* full-Heusler Fe2NbAl (Fm-3m), CB electrons: HSE06 + SOC Seebeck coefficient at 300 K and a carrier concentration of 1e+18 cm⁻³ -404 μV/K, Seebeck coefficient at 300 K and a carrier concentration of 1e+19 cm⁻³ -214 μV/K, Seebeck coefficient at 300 K and a carrier concentration of 1e+20 cm⁻³ -71 μV/K, Seebeck coefficient at 300 K and a carrier concentration of 1e+21 cm⁻³ -21 μV/K
* Nb3TeI7 (P3m1), Te vacancy, in equilibrium with the phases into which the crystal would decompose: r2SCAN+rVV10 with HSE06 band edges defect formation energy at the valence band maximum (q = -2) 4.88 eV